Computed values

Within LAK on r²SCAN geometries, S-substituted InP (F-43m, 3.12% S occupancy on the P site, 6.1×10²⁰ cm⁻³) (ordered neutral dopants, r2SCAN+rVV10 lattice parameters of the pristine host, spin-orbit coupling neglected) (remark: the same calculation in HSE06 missed its lab check) is found to have an absorption-edge blueshift of the pristine host in the rigid-band approximation (RBA) at equivalent electron doping of 0.891 eV, an electron optical mass (pristine host, rigid-band model, same carrier concentration) of 0.293 m0 and an unscreened ħω_p (undoped host, rigid bands, same electron concentration) of 1.70 eV. Within r²SCAN+rVV10, one HCl molecule in CH2-bridged OSG (SiCOH) with CH2 at 25% of the bridging sites (modeled as Si32C16O48H32) (saddle point at the diffusion bottleneck in one simulation cell, ring of 10 Si + 3 C + 7 O, center 1.3 Å from the nearest unperturbed host atom, closest contact d(H–O) = 1.71 Å) (remark: the glass is a bond-switching model; the top is approximate, as no saddle converged) is found to have a total Bader charge of the molecule of -0.04 e, a length of the intramolecular bond (r_intra) of 1.308 Å, a largest atomic displacement u_max (glass atoms only) of 1.59 Å and a distortion energy of the glass matrix of 0.97 eV. Within DFT-HSE06, Bi-for-In substitution in a freestanding monolayer of InSe (remark: not checked against measurements) is found to have a q = 0 formation energy w.r.t. solid Bi and solid In of 1.74 eV. Within a mean-field microkinetic model on r²SCAN+rVV10//rev-vdW-DF2 (worse than guessing on published processes), thermal ALD of Rh on Rh(211) using Rh(CH2CHCH2)(CO)2 and NH3 (doses: 10 Pa for 2 s then 100 Pa for 10 s, with 5 s purges) (remark: this model missed its lab check; every site acts as a step edge in the model; the precursor already loosens a ligand as it lands; the model has no sink for the precursor's carbon, so any that stays limits growth; the slab's lower magnetic state isn't used) is found to have a T_min of the ALD window (scan range 50–400 °C) of 400 °C.